Computed values

crystal; case; method; remark; result
Si–N bond cleavage in the silicon nitride cluster model Si(NH₂)F₂-N(SiH₃)₂ by HF with H₃PO₄ in aqueous solution; with 3 extra water molecules treated explicitly, 1 mol L⁻¹ preassembled etchant, via an associative pathway; ωB97M-V/SMD//B3LYP-D4; "this method missed its lab check; a structure keeps a stray imaginary mode"; ΔG of the second intermediate vs. separated reactants (adduct, 25 °C) -44.3 kJ/mol
HF-mediated Si–O bond scission in the SiO₂ model cluster SiF₃-OSiH₃ in water; 1 additional explicit water molecule(s), etchant 1 mol/L, associative pathway; DLPNO-CCSD(T)/CBS//B3LYP-D4 plus ωB97M-V/SMD solvation; "this method missed its lab check; a structure keeps a stray imaginary mode"; ΔG of the second intermediate vs. separated reactants (adduct, 25 °C) 27.8 kJ/mol
HF-mediated Si–Ge bond scission in the SiGe model cluster SiH₂(GeH₃)-GeH₃ in water; associative pathway, 4 additional explicit waters, etchant concentration 1 mol/L; ωB97M-V/SMD//B3LYP-D4; "this method missed its lab check; a structure keeps a stray imaginary mode"; second-intermediate free energy referenced to the free reactants (bond broken, entering group bonded to the centre, 25 °C) 92.5 kJ/mol
Si-O scission by HF with H₃PO₄ (aqueous, SiO₂ modeled as the cluster Si(OH)₃-OSiH₃); with 3 extra water molecules treated explicitly, 1 mol L⁻¹ preassembled etchant, via an associative pathway; ωB97M-V/C-PCM//B3LYP-D4; this method missed its lab check; ΔG of the second intermediate vs. separated reactants (adduct, 25 °C) 26.3 kJ/mol
H₃PO₄-promoted aqueous-phase hydrolysis of the Si-O linkage in the Si(OSiH₃)₂Cl-OSiH₃ cluster representing SiO₂; associative pathway, 3 additional explicit waters, etchant concentration 1 mol/L; r2SCAN-D4/SMD//B3LYP-D4; this method missed its lab check; "ΔG of the second intermediate vs. separated reactants (adduct, 25 °C) 42.3 kJ/mol; ΔG(TS3, Si–O cleavage) vs. separated reactants at 25 °C 56.8 kJ/mol"